Compound & Symmetry & Case & Theory & Remark & Result \\
\hline
orthorhombic ordered Sc0.25Al0.75N & Amm2, orthorhombic & under uniaxial strain of -2.4% in the [010] direction, other dimensions fixed & HSE06 & - & theoretical band gap 4.08 eV \\
monoclinic SrLaO4 (strontium lanthanum oxide) & Cm, monoclinic & biaxial ε∥ = +2.25%, (100) plane & r2SCAN & without LO-TO splitting & highest Γ-point phonon frequency 1024 1/cm \\
YCu2P2 & P-3m1 & - & LDA+SOC & doubtful: it includes the strain energy of another functional's geometry & formation energy -0.78 eV/atom \\
orthorhombic HfZrCN & Pmma, orthorhombic & - & LDA (VWN)+SOC & - & theoretical band gap 0.00 eV \\